Within GGA-PBEsol, MnFeNi2 (I-4m2) (+3.6% biaxial strain in the (001) plane) (remark: not the ground state) is found to have a net magnetization of 1.79 μB/atom. Within revPBE, orthorhombic CoNiB (Fmmm) is found to have a net magnetization of 0.24 μB/atom. Hf2ZrCr2N5 (R3m) (+1.5% biaxial strain in the (0001) plane) was studied in TPSS, where its net magnetization equals 0.48 μB/atom. Within GGA-PBE, tetragonal Fe<sub>2</sub>Mo<sub>2</sub>N (P4/mmm) is found to have a net magnetization of 0.22 μB/atom. Bi2Mn2O3Se2 (I4/mmm) (+2% uniaxial strain along [100]) was studied in GGA-PBE (remark: not the ground state), where its net magnetization equals 1.00 μB/atom. Within rev-vdW-DF2, orthorhombic SnMnO<sub>2</sub>Br<sub>2</sub> (Pmm2) is found to have a net magnetization of 0.00 μB/atom. trigonal VW<sub>3</sub>S<sub>5</sub>Se<sub>3</sub> (P3m1) was studied in optB86b-vdW, where its net magnetization equals 0.06 μB/atom. Within optB88-vdW, 2H-vanadium ditelluride is found to have a net magnetization of 0.30 μB/atom. Within GGA-PBE, LaFe2GeSi (P4/nmm) is found to have a net magnetization of 0.52 μB/atom. Within GGA-PBEsol, westerveldite (iron arsenide) (biaxial ε<sub>∥</sub> = -1.6%, (001) plane) is found to have a net magnetization of 0.00 μB/atom. Within DFT-LDA, hexagonal close-packed thulium ((0001) in-plane biaxial strain of +3%, no out-of-plane cell relaxation) is found to have a net magnetization of 1.11 μB/atom. Measurements on unstrained Tm (P63/mmc) find a saturation moment per atom of 7.14 μB (extrapolated to 0 K). Within GGA-PBE, cubic Al<sub>4</sub>YPr (F-43m) (biaxial ε<sub>∥</sub> = +2%, (001) plane) (remark: doubtful: the cells may be in different spin or electronic states, so their differences needn't come from the stated change) is found to have a net magnetization of 0.43 μB/atom. Within r²SCAN, rhombohedral NiClI (R3m) is found to have a net magnetization of 0.67 μB/atom. orthorhombic Ni<sub>4</sub>CoGd (Cmmm) (+1.5% [100] uniaxial strain, lateral dimensions fixed) was studied in WC, where its net magnetization equals 1.62 μB/atom. tetrataenite (FeNi) (ε_[001] = -0.75%, uniaxial) was studied in GGA-PBE, where its net magnetization equals 1.64 μB/atom. Measurements on unstrained Fe0.5Ni0.5 (alloy, Fm-3m) find a saturation moment per atom of 1.56 μB (single crystal, 300 K, disordered, volume magnetization). tetragonal manganese chromite (MnCr<sub>2</sub>O<sub>4</sub>) (I4<sub>1</sub>md) ((100) in-plane biaxial strain of +3%, no out-of-plane cell relaxation) was studied in GGA-PBEsol, where its net magnetization equals 0.00 μB/atom. Experimentally, unstrained MnCr2O4 (spinel, Fd-3m) has a saturation moment per atom of 0.171 μB (net moment below Curie temperature, conical spiral structure). rhombohedral MoV<sub>2</sub>TaSe<sub>6</sub> (R3) (biaxial ε<sub>∥</sub> = +2.25%, (0001) plane) was studied in revTPSS (remark: doubtful), where its net magnetization equals 0.30 μB/atom. trigonal Ta<sub>2</sub>Fe<sub>4</sub>O<sub>9</sub> (P-3c1) was studied in GGA-PBE, where its net magnetization equals 1.07 μB/atom. trigonal VFeNaF<sub>6</sub> (P321) was studied in PBE+U, where its net magnetization equals 0.67 μB/atom. Within GGA-PBEsol, tetragonal TaTiPb<sub>2</sub>O<sub>6</sub> (P4/mmm) (ε_[100] = -0.5%, uniaxial) (remark: doubtful) is found to have a net magnetization of 0.05 μB/atom. orthorhombic Ni<sub>2</sub>CoFe (Pmm2) was studied in GGA-PBEsol, where its net magnetization equals 1.37 μB/atom. Within PBE+U, tetragonal vanadyl molybdate (VMoO<sub>5</sub>) (P4/n) is found to have a net magnetization of 0.00 μB/atom. Within GGA-PBE, monoclinic CuCo<sub>2</sub>Ru (Cm) (biaxial ε<sub>∥</sub> = -1.5%, (100) plane) (remark: doubtful) is found to have a net magnetization of 0.93 μB/atom. Within RPBE, tetragonal Pd<sub>6</sub>FeMn (P4/mmm) (biaxial ε<sub>∥</sub> = -0.75%, (001) plane) is found to have a net magnetization of 1.09 μB/atom. Within r²SCAN+D3(BJ), CuCdGe2O6 (R3) is found to have a net magnetization of 0.10 μB/atom. tetragonal MnKRbF<sub>4</sub> (I4mm) was studied in GGA-PBE, where its net magnetization equals 0.71 μB/atom. tetragonal GaInMn<sub>6</sub>C<sub>2</sub> (P4/mmm) was studied in GGA-PBE, where its net magnetization equals 0.96 μB/atom. Within revPBE, monoclinic Cu<sub>3</sub>NbLi<sub>4</sub>O<sub>8</sub> (C2/m) is found to have a net magnetization of 0.00 μB/atom. orthorhombic V<sub>3</sub>NbO<sub>8</sub> (Cmmm) ([001], [010] shear strain component = +2.25%) was studied in GGA-PBE, where its net magnetization equals 0.33 μB/atom. rhombohedral CoFe (R-3m) (in the unit cell of FePd) was studied in GGA-PBE, where its net magnetization equals 2.24 μB/atom. In experiments on unstrained CoFe (ordered CsCl type, Pm-3m), the saturation moment per atom is 2.5 μB (298 K, atomically ordered, approximate value). Within WC, Co3Pt3Al2 (Fmmm) (spins ferromagnetic) is found to have a net magnetization of 0.58 μB/atom. monoclinic Cr<sub>3</sub>KO<sub>8</sub> (C2/m) (ε_[001] = +2%, uniaxial) was studied in DFT-LDA, where its net magnetization equals 0.25 μB/atom.